Simulation summary

Compound & Case & Theory & Shortest C–Rh bond length between adsorbate and surface [Å] & d_max(C-C) within the adsorbate [Å] \\
\hline
cyclo[C(CHC)CHCHCHCH] adsorbed on Rh(111) precovered with 3.0 I per nm² & 1.01 nm² cell & rev-vdW-DF2 & 1.93 & 1.48 \\